compound	system	theory	result
B and Y co-doped wurtzite AlN (8.33% and 8.33% of cation sites, respectively)	zero stress, single Al₄₀B₄Y₄N₄₈ SQS, homogeneous polarization switching via the nonpolar h-BN-like phase	LDA	Ps = ΔP/2 along the c axis 132.5 μC/cm²
wurtzite Al₀.₇₅Sc₀.₂₅N doped with O (6.25% of anion sites), charge-compensated by cation vacancies (2.08% of cation sites)	(0001) thin film, in-plane biaxial strain -1%, one Al₃₅Sc₁₂N₄₅O₃ quasirandom supercell, homogeneous ferroelectric switching along the path through the planar h-BN-like configuration	r²SCAN	Ps = ΔP/2 along the c axis 118.3 μC/cm²
wurtzite AlN with B on 12.5% of the cation sites and Gd on 12.5% of the cation sites	stress-free, one quasi-random Al36B6Gd6N48 cell, uniform polarization reversal through the layered hexagonal structure	LDA	Ps = ΔP/2 along the c axis 131.8 μC/cm²
wurtzite AlN doped with O (6.25% of anion sites), charge-compensated by cation vacancies (2.08% of cation sites)	(0001) film at 0% biaxial strain, Al47N45O3 cell, uniform polarization reversal through the layered hexagonal structure	r²SCAN	Ps = ΔP/2 along the c axis 130.5 μC/cm²
wurtzite BeO alloyed with Zn at 50% of the cation sites	zero stress, single Be₂₄Zn₂₄O₄₈ SQS, homogeneous polarization switching via the nonpolar h-BN-like phase	r²SCAN	Ps = ΔP/2 along the c axis 100.2 μC/cm²
cation-deficient wurtzite ZnO with 4.17% of cation sites vacant to compensate Ga on 8.33% of cation sites	zero stress, single Zn₄₂Ga₄O₄₈ SQS, homogeneous polarization switching via the nonpolar h-BN-like phase	r2SCAN+rVV10	Ps = ΔP/2 along the c axis 84.3 μC/cm²; average anion displacement during polarization switching, measured against the cations 1.228 angstrom; effective charge per anion over the polarization reversal path -2.00 e